Formula & Case & Functional & Remark & Segregation energy ΔE$_{seg}$ from a bulk Ru substitutional site (negative if bound) [eV] \\
\hline
F atom at the [1-100]-axis symmetric tilt grain boundary on the (11-23) plane of hcp Ru & solute on the Ru site 1.0 Å away from the interface plane, boundary area of 0.83 nm² per solute atom & DFT (r2SCAN) & this method missed its lab check & -1.68 \\